Q: What does PBE+D3(BJ) give for a P-for-C substitution (site 2 of 5) in SiC (P3m1) (1 in 20) (remark: doubtful: it includes the strain energy of another functional's geometry)?
A: The substitution energy E_sub is 2.4 eV.

Task: estimate the WC result for a Nb-for-Mo substitution in MoWO₆ (P4mm) (1 in 4) (remark: doubtful: it includes the strain energy of another functional's geometry).
Answer: substitution energy E_sub -0.9 eV

Task: estimate the PET-OMAD-S (machine-learned potential) result for Cu substituting for Si (site 1 of 5) in Co2Ni2Si7Ge (Fmm2) (1 in 14).
Answer: substitution energy E_sub 0.9 eV

Q: What does LDA give for a Cd-for-Ga substitution in Al₂GaScN₄ (Pm) (1 in 4) (remark: doubtful: it includes the strain energy of another functional's geometry)?
A: The substitution energy E_sub is 4.1 eV.

Q: What does SevenNet-0 (machine-learned potential) give for a Pt-for-Cu substitution in Al₆CuAg (P4/mmm) (1 in 4)?
A: The substitution energy E_sub is -1.6 eV.

Q: What does r2SCAN give for V substituting for W in ZrW2 (Fd-3m) (1 in 16)?
A: The substitution energy E_sub is 0.1 eV.

Task: estimate the PBEsol result for a Zn-for-Al substitution (next to 2 Co and 6 Ni) in Al₃Ni₂Co (P3̄m1) (1 in 18).
Answer: substitution energy E_sub 0.8 eV

Q: What does PBE give for a Pt-for-Au substitution in Li₃Au (Fm3̄m) (1 in 8)?
A: The substitution energy E_sub is 0.0 eV.

Q: What does PBE give for a P-for-S substitution (site 1 of 4) in Zn₂CdS₂Te (P3m1) (1 in 12) (remark: doubtful: it includes the strain energy of another functional's geometry)?
A: The substitution energy E_sub is 1.4 eV.

Q: What does WC give for Si substituting for Al in BAlN2 (P-4m2) (under -1% of biaxial strain in the (001) plane (on the ordered crystal's own axes), 1 in 8) (remark: doubtful: it includes the strain energy of another functional's geometry)?
A: The substitution energy E_sub is 1.8 eV.

Q: What does SevenNet-0 (machine-learned potential) give for an In-for-Mg substitution (4-fold site) in Hf₃Mg₂O₈ (P6₃mc) (1 in 4)?
A: The substitution energy E_sub is 3.6 eV.

Q: What does PBE give for Sr substituting for Y in La3Y (P63/mmc) (1 in 6)?
A: The substitution energy E_sub is 0.4 eV.

Task: estimate the PBE result for Ge substituting for Ga in Ga4AsN3 (P-43m) (1 in 16) (remark: doubtful: it includes the strain energy of another functional's geometry).
Answer: substitution energy E_sub 0.4 eV

Task: estimate the PET-OMAD-S (machine-learned potential) result for an In-for-Zn substitution in SnZnAs₂ (P4̄m2) (1 in 8).
Answer: substitution energy E_sub 0.2 eV

Task: estimate the r2SCAN result for Hg substituting for Zn (site 3 of 3) in Mg3Zn3S5Se (P3m1) (1 in 9).
Answer: substitution energy E_sub 1.5 eV

Task: estimate the PET-OMat-S (machine-learned potential) result for N substituting for C (5-fold site) in HfC (P63mc) (1 in 16) (remark: doubtful: it relaxed to a cell whose proportions differ from the given one's by over 8%).
Answer: substitution energy E_sub -2.7 eV